First-principles data

(Y, F)-codoped Pbcn Hf₀.₅Zr₀.₅O₂ with 6.25% of the cations replaced by Y and 3.12% of the anions by F, 0 GPa, Hf₁₅Zr₁₅Y₂O₆₂F₂ quasirandom supercell, single configuration by r2SCAN+rVV10 (remark: not checked against measurements) → energy referenced to the polar Pca21 structure 98.1 meV per formula unit
(Al, Si)-codoped HfO₂ in the antipolar Pbca structure (6.25% and 3.12% cation substitution, respectively, with compensating vacancies at 1.56% of O sites), 0 GPa, Hf₂₉Al₂SiO₆₃ quasirandom supercell, single configuration by DFT-LDA (remark: not checked against measurements) → energy referenced to the polar Pca21 structure 8.5 meV per formula unit